1. β-Al2Te3 (space group P21/c): r²SCAN+rVV10 magnetic moment 0.00 μB per atom